DFT results

a search for surface states (r2SCAN) run on ordered BeGe0.5Si3.5O9 (space group P1, No. 1) finished: calculated band gap at the surface = 5.24 eV